Computed values

crystal  space group  functional  net spin moment [μB per atom]
W$_3$Se$_4$Br$_2$Cl$_2$  Cm  r²SCAN+rVV10  0.0
KCr5S8  C2/m  GGA-PBE  0.2
MnAu  P4/mmm  r²SCAN  0.0
Sc5NiTl3  P63/mcm  r²SCAN  0.0
TlCoF$_3$  P4/mmm  r²SCAN+rVV10  0.0
Ba$_2$CdAs$_2$  Cmc2$_1$  HSE06  0.0
YScO$_3$  C2/m  r²SCAN  0.0
TlAlSe$_2$  I$\bar{4}$2d  HSEsol  0.0
K$_2$Sn(OH)$_6$  R$\bar{3}$  GGA-PBE  0.0
Fe3Co4As  Im-3m  GGA-PBE  1.9
RaAc2O4  I-42d  r²SCAN  0.0
nantokite (CuCl)  -  r²SCAN  0.0
LiMg$_2$Co$_5$Ge$_2$  R$\bar{3}$m  r²SCAN  0.0
Mg$_2$BiI  P$\bar{3}$m1  r²SCAN+rVV10  0.0
TaFe5Al2  I41md  r²SCAN  0.0
PSF$_3$  P2$_1$/c  r²SCAN+D4  0.0
NaPb2GdTe4  I4/mmm  r²SCAN  0.0
Mg$_2$NiH$_4$  I$\bar{4}$2m  r²SCAN+rVV10  0.0
orthorhombic Cd$_2$SnO$_4$  -  r²SCAN  0.0
Cs$_2$ZnMnF$_6$  Fm$\bar{3}$m  r²SCAN  0.0
TiVO4  C2221  r²SCAN+U  0.2
Cs$_4$Au$_2$O  I4/mmm  r²SCAN  0.0
NaSnP  P63mc  HSE06  0.0
SrCu$_2$Cd(CN)$_6$  P1  r²SCAN  0.0
Mg$_2$SnS$_4$  Pmn2$_1$  r²SCAN  0.0
MnO2  Fd-3m  r²SCAN+U  1.0
stangersite (SnGeS$_3$)  -  GGA-PBE  0.0
Mo$_4$H$_3$  P3m1  r²SCAN  0.0
NaMnCl$_3$  R3c  r²SCAN+U+rVV10  0.0
CsAsF$_4$  P2$_1$  GGA-PBE  0.0
TlInF$_4$  Pmma  HSE06  0.0
AgZn$_2$BS$_4$  I$\bar{4}$  r²SCAN  0.0